Calculated properties

With rev-vdW-DF2 with HSE06 band edges, we obtain for a Bi_P center in In4AsP3 (P-43m) (ordered alloy, chemical potentials referenced to the elemental phases) (remark: not checked against measurements) a defect formation energy at mid-gap of 1.16 eV and a favored charge state for the Fermi level at the gap center of 0.00 e.
With r2SCAN on r2SCAN+rVV10 geometries, we obtain for the reaction Si-O + H2 → Si-H + H-O of one molecule with one Si-O bond in amorphous La2Si2O7 (at one 1.63 Å bond picked as typical, with the attacked Si bonded to 4 O, and the leaving O to 1 Si and 2 La at angles of 103° and 134° to the bond) (remark: not checked against measurements; a learned potential made the glass; other bonds change too; the search is unsure in glasses with a metal) an encounter complex energy relative to the infinitely separated molecule and glass of 0.51 eV.